Simulation summary

Compound	Space group	Case	Functional	Remark	ω_max(Γ) [cm^-1]
In4P3Sb	P3m1	-	MACE-MPA-0 (machine-learned potential)	without LO-TO splitting	322
Ba6GaInO10	I-42m	(001) in-plane biaxial strain of +3%, no out-of-plane cell relaxation	PBEsol	without LO-TO splitting	596
HfNSc	P-6m2	-	PET-OMat-S (machine-learned potential)	without LO-TO splitting	536
Ba2O5Tl2	Ima2	biaxially strained by +2.4% in the (001) plane	PBEsol	without LO-TO splitting	538
Cl2Rb	I4/mmm	-	r2SCAN	without LO-TO splitting	356
STeTi	P-3m1	-	optB88-vdW	without LO-TO splitting	335
Al3PdRu2	Cmmm	-	SevenNet-l3i5 (machine-learned potential)	without LO-TO splitting	332
CaNiSi3	I4mm	-	PBEsol	without LO-TO splitting	387
AlPtSi	F-43m	-	r2SCAN	without LO-TO splitting	296
Cd2O5Zn3	Cm	under uniaxial strain of -2.4% in the [100] direction	HSE06	without LO-TO splitting	563
Li2Hg2PSb	R3m	-1.5% uniaxial strain along [1-100]	LDA	without LO-TO splitting	329
Cu3Au-type InNi3	-	-	MACE-MPA-0 (machine-learned potential)	without LO-TO splitting	231
AgPt2Ru	P4/mmm	-	PBEsol	without LO-TO splitting	233
Br8CaSr3	I4/mmm	-	r2SCAN	without LO-TO splitting	153
Ru2VZn	P4/mmm	-	r2SCAN	without LO-TO splitting	272
LaYCN2O2	P3m1	at 15 GPa	HISS+SOC	without LO-TO splitting	2287
PtSiTa	Pnma	-	r2SCAN	without LO-TO splitting	430
MoW3	Cmmm	-	r2SCAN	without LO-TO splitting	245
Mg5Y	Cmmm	-	PET-OMAD-S (machine-learned potential)	without LO-TO splitting	232
MoSi2W	Imm2	-	PBEsol	without LO-TO splitting	434
Mg2Ti4CN	P-3m1	-	HSE06	without LO-TO splitting	660
MoAuAl	I4mm	-	PBEsol	without LO-TO splitting	320
Bi2NbTa	Pmm2	-	HSE06	without LO-TO splitting	217
FeGe2	I4/mcm	-	PBEsol	without LO-TO splitting	309